Calculated properties

crystal & symmetry & system & theory & minimum principal value of the onsite force-constant tensor Φii of the arsenic atom [eV/Å²] & middle eigenvalue of the on-site force-constant matrix of As [eV/Å²] & on-site spring constant k_max of arsenic in the direction of greatest stiffness [eV/Å²] \\
\hline
α-Ga2O3 & R-3c & As on O's site, charge +5, As relaxed off the site, like an interstitial beside a vacancy & DFT-PBEsol & 10.9 & 22.8 & 29.5 \\